First-principles data

Crystal  Space group  System  Functional  Phonon frequency at 50% of cumulative κ_lat (grain size 100 nm) [1/cm]
Li2C2  Immm  at 300 K  r²SCAN  177